Relaxed structures from a DFT study of the etch step HBr(g) → Br (held as an anion, near the surface but with no covalent bond to it) + H (on 1 O) (HBr splitting its H-Br bond, starting over Ta and O) on amorphous Ta2O5 with 4.7 OH per nm²

They can include metastable forms, forms that only their symmetry keeps from distorting, and reference structures, such as a clean host or a free molecule. Many lattices were held, and may come from another functional. Learned potentials proposed many of the starting structures, and made any amorphous part.

A slab (1 Br, 13 H, 66 O and 24 Ta atoms), relaxed in r2SCAN+rVV10 with the first 49 atoms held:
104
Lattice="11.1278 0 0 -0.443 11.4116 0 0 0 27.5" pbc="T T F"
H 3.724 9.519 6
H 2.882 7.387 6.176
O 2.842 9.295 6.318
O 2.924 6.495 6.567
H 0.595 9.244 6.573
H 1.854 0.684 7.546
O 0.745 9.534 7.479
H 6.773 5.905 7.679
O 9.882 7.999 7.74
O 7.698 6.181 7.752
O 4.599 10.291 7.785
O 2.536 0.328 8.125
O 4.84 5.154 8.054
Ta 2.679 9.712 8.248
Ta 3.183 6.081 8.387
O 7.596 0.341 8.471
O 9.711 10.951 8.577
H 5.228 4.593 8.747
O 1.61 5.16 8.701
O 10.525 2.332 8.774
O 10.202 5.142 8.752
Ta 9.133 6.652 8.841
O 3.209 7.957 8.753
Ta 5.841 0.005 9.033
O 1.934 2.64 8.963
Ta 10.502 9.309 9.037
O 4.866 1.625 9.154
Ta 9.224 1.087 9.33
Ta 0.371 3.85 9.551
O 7.918 2.576 9.663
O 1.227 9.525 9.707
Ta 3.028 1.444 9.814
O 8.508 8.423 9.819
O 3.427 10.754 9.916
O -0.254 7.551 10.129
O 3.652 5.793 10.381
O 8.093 5.995 10.474
O 5.946 4.169 10.618
O 5.814 10.594 10.649
Ta 7.89 4.029 10.814
O 9.86 3.814 10.904
O 9.649 0.663 11.041
O 5.704 8.032 10.97
O 10.435 9.963 11.014
O 1.763 1.004 11.234
O 3.557 2.826 11.165
O 1.224 3.877 11.188
Ta 7.494 7.897 11.373
O 2.809 8.551 11.393
Ta 4.327 4.605 11.547
Ta 0.811 8.425 11.551
Ta 4.374 9.527 11.609
Ta -0.193 11.401 12.21
O 1.203 6.773 12.418
O 7.677 9.404 12.51
O 3.772 11.23 12.507
O -0.05 2.022 12.566
O 8.013 3.507 12.592
Ta 1.951 2.725 12.724
O 10.16 8.131 12.735
O 0.985 9.979 12.738
O 2.919 4.61 12.948
O 9.978 5.428 12.922
O 5.373 5.493 12.884
Ta 10.04 3.566 12.992
O 7.693 6.818 12.984
O 4.834 9.033 13.336
O 3.574 2.32 13.695
O 9.685 11.135 13.684
O 1.646 0.883 13.761
O 0.786 3.93 13.83
Ta 1.8 5.857 14.035
Ta 9.686 6.932 14.035
Ta 3.507 0.405 14.093
O 7.203 0.058 14.219
O 3.076 7.198 14.223
Ta 8.152 10.253 14.153
Ta 6.487 5.948 14.317
O 9.411 3.22 14.777
O 0.157 6.622 14.914
O 8.643 8.476 15.011
O 2.921 10.102 15.012
O 8.342 5.716 15.125
O 5.652 7.251 15.221
Ta 4.041 8.577 15.16
O 6.303 4.306 15.305
O 4.867 0.813 15.468
O 2.359 5.261 15.814
Ta 8.026 3.811 15.931
H 8.329 8.276 15.973
Ta 6.564 0.368 16.116
O 5.512 9.71 16.054
O 8.014 10.754 16.159
O 7.408 2.066 16.328
H 1.88 4.607 16.332
H 6.066 9.142 16.646
O 3.391 7.85 16.778
H 3.061 6.938 16.851
H 8.207 10.137 16.898
O 8.561 4.437 17.611
H 8.486 5.359 17.915
Br 7.729 8.072 17.873
O 6.382 0.099 17.972
H 5.932 10.754 18.565

A slab (1 Br, 13 H, 66 O and 24 Ta atoms), relaxed in r2SCAN+rVV10 with the first 49 atoms held:
104
Lattice="11.1278 0 0 -0.443 11.4116 0 0 0 27.5" pbc="T T F"
H 3.724 9.519 6
H 2.882 7.387 6.176
O 2.842 9.295 6.318
O 2.924 6.495 6.567
H 0.595 9.244 6.573
H 1.854 0.684 7.546
O 0.745 9.534 7.479
H 6.773 5.905 7.679
O 9.882 7.999 7.74
O 7.698 6.181 7.752
O 4.599 10.291 7.785
O 2.536 0.328 8.125
O 4.84 5.154 8.054
Ta 2.679 9.712 8.248
Ta 3.183 6.081 8.387
O 7.596 0.341 8.471
O 9.711 10.951 8.577
H 5.228 4.593 8.747
O 1.61 5.16 8.701
O 10.525 2.332 8.774
O 10.202 5.142 8.752
Ta 9.133 6.652 8.841
O 3.209 7.957 8.753
Ta 5.841 0.005 9.033
O 1.934 2.64 8.963
Ta 10.502 9.309 9.037
O 4.866 1.625 9.154
Ta 9.224 1.087 9.33
Ta 0.371 3.85 9.551
O 7.918 2.576 9.663
O 1.227 9.525 9.707
Ta 3.028 1.444 9.814
O 8.508 8.423 9.819
O 3.427 10.754 9.916
O -0.254 7.551 10.129
O 3.652 5.793 10.381
O 8.093 5.995 10.474
O 5.946 4.169 10.618
O 5.814 10.594 10.649
Ta 7.89 4.029 10.814
O 9.86 3.814 10.904
O 9.649 0.663 11.041
O 5.704 8.032 10.97
O 10.435 9.963 11.014
O 1.763 1.004 11.234
O 3.557 2.826 11.165
O 1.224 3.877 11.188
Ta 7.494 7.897 11.373
O 2.809 8.551 11.393
Ta 4.37 9.523 11.545
Ta 4.343 4.627 11.564
Ta 0.794 8.443 11.567
Ta 0.184 0.005 12.249
O 1.216 6.745 12.391
O 7.72 9.45 12.375
O -0.049 2.037 12.546
O 3.752 11.119 12.53
O 8.016 3.498 12.582
Ta 1.959 2.676 12.688
O 1.013 10.007 12.707
O 5.364 5.594 12.882
O 10.249 8.116 12.872
Ta 10.05 3.649 12.973
O 2.948 4.528 12.957
O 7.705 6.811 12.978
O 9.906 5.473 13.085
O 4.892 8.977 13.327
O 3.576 2.189 13.642
O 9.651 11.084 13.671
O 1.573 0.859 13.789
O 0.815 3.895 13.832
Ta 1.721 5.779 13.97
Ta 3.402 0.306 14.083
O 3.045 7.17 14.141
Ta 8.105 10.133 14.147
O 6.565 11.212 14.214
Ta 6.483 6.019 14.343
Ta 9.653 7.094 14.265
O 9.411 3.176 14.746
O 8.155 8.389 14.82
O 0.173 6.358 14.916
Ta 4.049 8.505 14.957
O 2.87 9.978 14.998
O 6.27 4.294 15.127
O 8.3 5.701 15.215
O 5.499 7.143 15.407
O 4.722 0.715 15.49
Ta 7.983 3.755 15.808
O 2.506 5.358 15.798
Ta 6.456 0.303 16.05
O 7.265 2.022 16.117
O 7.939 10.777 16.136
Br 10.657 8.811 16.223
O 5.348 9.627 16.17
H 1.994 4.754 16.346
H 2.78 6.755 16.509
H 6.058 9.043 16.473
O 2.958 7.742 16.721
H 2.07 8.149 16.766
H 8.484 10.367 16.821
O 8.444 4.143 17.597
O 6.321 0.184 17.957
H 8.362 3.554 18.353
H 5.559 10.857 18.478

A slab (1 Br, 13 H, 66 O and 24 Ta atoms), relaxed in r2SCAN+rVV10 with the first 49 atoms held:
104
Lattice="11.1278 0 0 -0.443 11.4116 0 0 0 27.5" pbc="T T F"
H 3.724 9.519 6
H 2.882 7.387 6.176
O 2.842 9.295 6.318
O 2.924 6.495 6.567
H 0.595 9.244 6.573
H 1.854 0.684 7.546
O 0.745 9.534 7.479
H 6.773 5.905 7.679
O 9.882 7.999 7.74
O 7.698 6.181 7.752
O 4.599 10.291 7.785
O 2.536 0.328 8.125
O 4.84 5.154 8.054
Ta 2.679 9.712 8.248
Ta 3.183 6.081 8.387
O 7.596 0.341 8.471
O 9.711 10.951 8.577
H 5.228 4.593 8.747
O 1.61 5.16 8.701
O 10.525 2.332 8.774
O 10.202 5.142 8.752
Ta 9.133 6.652 8.841
O 3.209 7.957 8.753
Ta 5.841 0.005 9.033
O 1.934 2.64 8.963
Ta 10.502 9.309 9.037
O 4.866 1.625 9.154
Ta 9.224 1.087 9.33
Ta 0.371 3.85 9.551
O 7.918 2.576 9.663
O 1.227 9.525 9.707
Ta 3.028 1.444 9.814
O 8.508 8.423 9.819
O 3.427 10.754 9.916
O -0.254 7.551 10.129
O 3.652 5.793 10.381
O 8.093 5.995 10.474
O 5.946 4.169 10.618
O 5.814 10.594 10.649
Ta 7.89 4.029 10.814
O 9.86 3.814 10.904
O 9.649 0.663 11.041
O 5.704 8.032 10.97
O 10.435 9.963 11.014
O 1.763 1.004 11.234
O 3.557 2.826 11.165
O 1.224 3.877 11.188
Ta 7.494 7.897 11.373
O 2.809 8.551 11.393
Ta 0.809 8.429 11.548
Ta 4.328 4.613 11.555
Ta 4.378 9.514 11.607
Ta -0.212 11.406 12.22
O 1.22 6.76 12.406
O 7.706 9.412 12.46
O 3.763 11.204 12.505
O -0.039 2.032 12.558
O 8.009 3.504 12.589
Ta 1.952 2.716 12.712
O 10.208 8.107 12.726
O 0.996 9.987 12.727
O 5.371 5.53 12.886
Ta 10.04 3.594 12.977
O 2.924 4.585 12.955
O 9.949 5.435 12.999
O 7.696 6.821 13
O 4.819 9.009 13.349
O 3.579 2.273 13.675
O 9.693 11.119 13.688
O 1.622 0.874 13.773
O 0.793 3.926 13.839
Ta 1.744 5.834 14.018
Ta 3.471 0.375 14.075
Ta 9.65 7.024 14.093
O 3.088 7.141 14.203
Ta 8.193 10.154 14.166
O 6.671 11.268 14.246
Ta 6.484 5.964 14.331
O 9.406 3.166 14.754
O 0.154 6.655 14.914
O 8.61 8.472 14.958
O 2.849 10.045 15.016
Ta 4.007 8.512 15.143
O 8.328 5.679 15.161
O 6.273 4.298 15.26
O 5.663 7.261 15.286
O 4.802 0.765 15.474
O 2.334 5.288 15.825
Ta 8.015 3.778 15.862
H 1.393 9.881 15.976
Ta 6.517 0.334 16.07
O 7.344 2.039 16.216
O 5.396 9.69 16.163
O 7.985 10.765 16.167
H 1.837 4.644 16.338
H 6.074 9.102 16.523
H 2.921 6.891 16.754
O 3.31 7.789 16.751
Br 0.252 9.839 16.886
H 8.49 10.411 16.906
O 8.537 4.217 17.621
O 6.359 0.176 17.977
H 8.456 3.663 18.402
H 5.481 10.873 18.448

A slab (1 Br, 13 H, 66 O and 24 Ta atoms), relaxed in r2SCAN+rVV10 with the first 49 atoms held:
104
Lattice="11.1278 0 0 -0.443 11.4116 0 0 0 27.5" pbc="T T F"
H 3.724 9.519 6
H 2.882 7.387 6.176
O 2.842 9.295 6.318
O 2.924 6.495 6.567
H 0.595 9.244 6.573
H 1.854 0.684 7.546
O 0.745 9.534 7.479
H 6.773 5.905 7.679
O 9.882 7.999 7.74
O 7.698 6.181 7.752
O 4.599 10.291 7.785
O 2.536 0.328 8.125
O 4.84 5.154 8.054
Ta 2.679 9.712 8.248
Ta 3.183 6.081 8.387
O 7.596 0.341 8.471
O 9.711 10.951 8.577
H 5.228 4.593 8.747
O 1.61 5.16 8.701
O 10.525 2.332 8.774
O 10.202 5.142 8.752
Ta 9.133 6.652 8.841
O 3.209 7.957 8.753
Ta 5.841 0.005 9.033
O 1.934 2.64 8.963
Ta 10.502 9.309 9.037
O 4.866 1.625 9.154
Ta 9.224 1.087 9.33
Ta 0.371 3.85 9.551
O 7.918 2.576 9.663
O 1.227 9.525 9.707
Ta 3.028 1.444 9.814
O 8.508 8.423 9.819
O 3.427 10.754 9.916
O -0.254 7.551 10.129
O 3.652 5.793 10.381
O 8.093 5.995 10.474
O 5.946 4.169 10.618
O 5.814 10.594 10.649
Ta 7.89 4.029 10.814
O 9.86 3.814 10.904
O 9.649 0.663 11.041
O 5.704 8.032 10.97
O 10.435 9.963 11.014
O 1.763 1.004 11.234
O 3.557 2.826 11.165
O 1.224 3.877 11.188
Ta 7.494 7.897 11.373
O 2.809 8.551 11.393
Ta 0.81 8.434 11.544
Ta 4.329 4.612 11.554
Ta 4.379 9.514 11.614
Ta -0.211 11.408 12.219
O 1.208 6.769 12.421
O 7.695 9.415 12.463
O 3.764 11.204 12.511
O -0.044 2.031 12.558
O 8.01 3.51 12.591
Ta 1.952 2.713 12.716
O 10.183 8.104 12.699
O 0.989 9.982 12.73
O 5.372 5.518 12.89
Ta 10.039 3.592 12.981
O 2.923 4.593 12.959
O 9.964 5.436 13.001
O 7.691 6.823 13.003
O 4.824 8.995 13.345
O 3.567 2.278 13.683
O 9.695 11.118 13.695
O 1.617 0.871 13.766
O 0.792 3.924 13.84
Ta 1.754 5.833 14.016
Ta 3.465 0.364 14.084
Ta 9.628 7.031 14.069
O 3.09 7.13 14.218
Ta 8.184 10.166 14.159
O 6.688 11.31 14.244
Ta 6.478 5.957 14.341
O 9.405 3.17 14.758
O 0.141 6.695 14.927
O 8.636 8.489 14.959
O 2.889 10.055 15.002
O 8.329 5.683 15.154
Ta 4 8.526 15.153
O 6.273 4.303 15.289
O 5.668 7.262 15.288
O 4.809 0.779 15.474
O 2.267 5.297 15.843
Ta 8.022 3.784 15.878
Ta 6.518 0.346 16.074
O 5.413 9.695 16.141
O 7.361 2.041 16.232
O 7.989 10.749 16.173
H 1.751 4.681 16.372
H 6.081 9.099 16.505
H 0.11 6.957 16.633
H 2.949 6.906 16.818
O 3.33 7.803 16.769
H 8.395 10.285 16.913
O 8.552 4.239 17.621
O 6.352 0.167 17.976
Br -0.163 7.195 18.048
H 8.576 3.725 18.432
H 5.471 10.866 18.448

A slab (1 Br, 13 H, 66 O and 24 Ta atoms), relaxed in r2SCAN+rVV10 with the first 49 atoms held:
104
Lattice="11.1278 0 0 -0.443 11.4116 0 0 0 27.5" pbc="T T F"
H 3.724 9.519 6
H 2.882 7.387 6.176
O 2.842 9.295 6.318
O 2.924 6.495 6.567
H 0.595 9.244 6.573
H 1.854 0.684 7.546
O 0.745 9.534 7.479
H 6.773 5.905 7.679
O 9.882 7.999 7.74
O 7.698 6.181 7.752
O 4.599 10.291 7.785
O 2.536 0.328 8.125
O 4.84 5.154 8.054
Ta 2.679 9.712 8.248
Ta 3.183 6.081 8.387
O 7.596 0.341 8.471
O 9.711 10.951 8.577
H 5.228 4.593 8.747
O 1.61 5.16 8.701
O 10.525 2.332 8.774
O 10.202 5.142 8.752
Ta 9.133 6.652 8.841
O 3.209 7.957 8.753
Ta 5.841 0.005 9.033
O 1.934 2.64 8.963
Ta 10.502 9.309 9.037
O 4.866 1.625 9.154
Ta 9.224 1.087 9.33
Ta 0.371 3.85 9.551
O 7.918 2.576 9.663
O 1.227 9.525 9.707
Ta 3.028 1.444 9.814
O 8.508 8.423 9.819
O 3.427 10.754 9.916
O -0.254 7.551 10.129
O 3.652 5.793 10.381
O 8.093 5.995 10.474
O 5.946 4.169 10.618
O 5.814 10.594 10.649
Ta 7.89 4.029 10.814
O 9.86 3.814 10.904
O 9.649 0.663 11.041
O 5.704 8.032 10.97
O 10.435 9.963 11.014
O 1.763 1.004 11.234
O 3.557 2.826 11.165
O 1.224 3.877 11.188
Ta 7.494 7.897 11.373
O 2.809 8.551 11.393
Ta 4.321 4.598 11.545
Ta 0.811 8.426 11.549
Ta 4.375 9.523 11.609
Ta -0.199 11.403 12.218
O 1.203 6.761 12.41
O 7.705 9.4 12.476
O 3.787 11.229 12.511
O -0.04 2.023 12.581
O 7.99 3.479 12.567
Ta 1.942 2.733 12.729
O 10.192 8.094 12.739
O 0.996 9.98 12.728
O 2.912 4.612 12.948
O 5.367 5.452 12.927
Ta 10.007 3.569 13
O 9.904 5.418 13.028
O 7.675 6.818 13.016
O 4.829 9.006 13.337
O 3.591 2.337 13.711
O 9.725 11.089 13.703
O 1.672 0.887 13.763
O 0.776 3.935 13.835
Ta 1.755 5.853 14.032
Ta 3.526 0.413 14.093
Ta 9.648 7.009 14.103
O 3.058 7.186 14.227
Ta 8.21 10.149 14.176
Ta 6.513 5.94 14.316
O 6.754 11.335 14.263
O 9.318 3.15 14.724
O 0.148 6.66 14.929
O 8.625 8.461 14.986
O 2.944 10.113 15.025
H 5.585 3.497 15.056
O 6.331 4.112 15.123
Ta 4.022 8.556 15.149
O 8.276 5.617 15.217
O 5.649 7.213 15.242
O 4.905 0.849 15.45
O 2.336 5.258 15.817
Ta 6.601 0.379 16.104
Ta 8.219 3.791 16.144
O 5.481 9.69 16.091
O 8.046 10.764 16.19
O 7.418 2.064 16.344
H 1.804 4.646 16.338
H 6.119 9.094 16.506
H 3.043 6.916 16.823
O 3.379 7.83 16.778
H 8.441 10.318 16.945
O 9.721 3.791 17.295
O 6.345 0.106 17.974
Br 6.973 4.883 18.124
H 9.655 4.085 18.209
H 5.457 10.788 18.411

A slab (1 Br, 13 H, 66 O and 24 Ta atoms), relaxed in r2SCAN+rVV10 with the first 49 atoms held:
104
Lattice="11.1278 0 0 -0.443 11.4116 0 0 0 27.5" pbc="T T F"
H 3.724 9.519 6
H 2.882 7.387 6.176
O 2.842 9.295 6.318
O 2.924 6.495 6.567
H 0.595 9.244 6.573
H 1.854 0.684 7.546
O 0.745 9.534 7.479
H 6.773 5.905 7.679
O 9.882 7.999 7.74
O 7.698 6.181 7.752
O 4.599 10.291 7.785
O 2.536 0.328 8.125
O 4.84 5.154 8.054
Ta 2.679 9.712 8.248
Ta 3.183 6.081 8.387
O 7.596 0.341 8.471
O 9.711 10.951 8.577
H 5.228 4.593 8.747
O 1.61 5.16 8.701
O 10.525 2.332 8.774
O 10.202 5.142 8.752
Ta 9.133 6.652 8.841
O 3.209 7.957 8.753
Ta 5.841 0.005 9.033
O 1.934 2.64 8.963
Ta 10.502 9.309 9.037
O 4.866 1.625 9.154
Ta 9.224 1.087 9.33
Ta 0.371 3.85 9.551
O 7.918 2.576 9.663
O 1.227 9.525 9.707
Ta 3.028 1.444 9.814
O 8.508 8.423 9.819
O 3.427 10.754 9.916
O -0.254 7.551 10.129
O 3.652 5.793 10.381
O 8.093 5.995 10.474
O 5.946 4.169 10.618
O 5.814 10.594 10.649
Ta 7.89 4.029 10.814
O 9.86 3.814 10.904
O 9.649 0.663 11.041
O 5.704 8.032 10.97
O 10.435 9.963 11.014
O 1.763 1.004 11.234
O 3.557 2.826 11.165
O 1.224 3.877 11.188
Ta 7.494 7.897 11.373
O 2.809 8.551 11.393
Ta 4.314 4.597 11.546
Ta 0.817 8.418 11.561
Ta 4.371 9.53 11.604
Ta -0.192 11.403 12.211
O 1.247 6.779 12.46
O 7.714 9.397 12.478
O 3.801 11.242 12.499
O -0.044 2.022 12.585
O 7.986 3.469 12.565
Ta 1.943 2.743 12.728
O 1.005 9.982 12.719
O 10.214 8.084 12.768
O 2.894 4.633 12.929
O 5.362 5.457 12.923
Ta 9.993 3.561 13.004
O 9.893 5.415 13.027
O 7.668 6.825 13.026
O 4.819 9.012 13.337
O 3.604 2.368 13.7
O 9.746 11.077 13.704
O 1.691 0.901 13.754
O 0.76 3.936 13.831
Ta 3.548 0.441 14.081
Ta 1.716 5.811 14.081
Ta 9.636 6.996 14.116
Ta 8.223 10.154 14.176
O 6.798 11.375 14.248
Ta 6.501 5.935 14.316
O 2.939 7.271 14.36
O 9.305 3.16 14.732
H 5.615 3.447 14.961
O 0.121 6.597 14.978
O 8.624 8.457 14.991
O 2.955 10.156 15.004
O 6.334 4.089 15.082
Ta 4.017 8.582 15.145
O 8.261 5.625 15.224
O 5.579 7.164 15.254
O 4.944 0.871 15.425
O 2.456 5.102 15.712
O 5.563 9.692 16.012
Ta 6.625 0.379 16.093
Ta 8.204 3.797 16.154
O 8.086 10.786 16.183
H 3.209 5.348 16.254
O 7.43 2.066 16.377
H 6.137 9.101 16.516
O 3.469 8.107 16.925
H 8.463 10.32 16.935
H 2.747 7.544 17.218
O 9.663 3.837 17.337
O 6.333 0.067 17.953
Br 6.856 4.917 18.066
H 9.662 4.173 18.237
H 5.423 10.749 18.367

A slab (1 Br, 13 H, 66 O and 24 Ta atoms), relaxed in r2SCAN+rVV10 with the first 49 atoms held:
104
Lattice="11.1278 0 0 -0.443 11.4116 0 0 0 27.5" pbc="T T F"
H 3.724 9.519 6
H 2.882 7.387 6.176
O 2.842 9.295 6.318
O 2.924 6.495 6.567
H 0.595 9.244 6.573
H 1.854 0.684 7.546
O 0.745 9.534 7.479
H 6.773 5.905 7.679
O 9.882 7.999 7.74
O 7.698 6.181 7.752
O 4.599 10.291 7.785
O 2.536 0.328 8.125
O 4.84 5.154 8.054
Ta 2.679 9.712 8.248
Ta 3.183 6.081 8.387
O 7.596 0.341 8.471
O 9.711 10.951 8.577
H 5.228 4.593 8.747
O 1.61 5.16 8.701
O 10.525 2.332 8.774
O 10.202 5.142 8.752
Ta 9.133 6.652 8.841
O 3.209 7.957 8.753
Ta 5.841 0.005 9.033
O 1.934 2.64 8.963
Ta 10.502 9.309 9.037
O 4.866 1.625 9.154
Ta 9.224 1.087 9.33
Ta 0.371 3.85 9.551
O 7.918 2.576 9.663
O 1.227 9.525 9.707
Ta 3.028 1.444 9.814
O 8.508 8.423 9.819
O 3.427 10.754 9.916
O -0.254 7.551 10.129
O 3.652 5.793 10.381
O 8.093 5.995 10.474
O 5.946 4.169 10.618
O 5.814 10.594 10.649
Ta 7.89 4.029 10.814
O 9.86 3.814 10.904
O 9.649 0.663 11.041
O 5.704 8.032 10.97
O 10.435 9.963 11.014
O 1.763 1.004 11.234
O 3.557 2.826 11.165
O 1.224 3.877 11.188
Ta 7.494 7.897 11.373
O 2.809 8.551 11.393
Ta 4.322 4.598 11.544
Ta 0.812 8.428 11.549
Ta 4.377 9.524 11.607
Ta -0.198 11.405 12.216
O 1.205 6.759 12.41
O 7.71 9.399 12.477
O 3.789 11.231 12.507
O -0.039 2.024 12.584
O 7.982 3.48 12.564
Ta 1.941 2.737 12.73
O 10.202 8.093 12.749
O 1 9.983 12.725
O 2.911 4.613 12.949
O 5.37 5.455 12.92
Ta 9.996 3.565 13.007
O 9.905 5.415 13.033
O 7.683 6.817 13.017
O 4.84 9.011 13.333
O 3.593 2.339 13.71
O 9.73 11.088 13.705
O 1.674 0.889 13.767
O 0.779 3.931 13.852
Ta 1.76 5.858 14.028
Ta 3.531 0.413 14.09
Ta 9.651 7.005 14.108
O 3.058 7.2 14.213
Ta 8.214 10.149 14.177
Ta 6.521 5.929 14.312
O 6.765 11.343 14.263
O 9.294 3.139 14.709
O 0.152 6.647 14.933
H 5.606 3.473 14.981
O 8.628 8.461 14.988
O 2.952 10.116 15.023
O 6.333 4.102 15.105
Ta 4.031 8.557 15.143
O 8.281 5.611 15.229
O 5.65 7.199 15.238
O 4.912 0.851 15.443
O 2.377 5.289 15.817
Ta 6.607 0.382 16.103
O 5.496 9.689 16.078
Ta 8.225 3.795 16.18
O 8.055 10.769 16.192
O 7.417 2.071 16.352
H 1.867 4.716 16.395
H 6.128 9.094 16.503
H 3.051 6.915 16.801
O 3.389 7.83 16.771
H 10.566 3.214 16.866
H 8.438 10.311 16.947
O 9.802 3.674 17.23
O 6.338 0.104 17.969
Br 7.109 4.881 18.156
H 5.461 10.786 18.417
